| formula | symmetry | case | theory | electronic density of states near the Fermi level (within about 0.4 eV) [states/eV per atom] |
|---|---|---|---|---|
| tetragonal AlMgRh₂ | P4/mmm | neutral Al-on-Mg antisite defect (Al_{Mg}), 32-atom cell | PBEsol | 0.289 |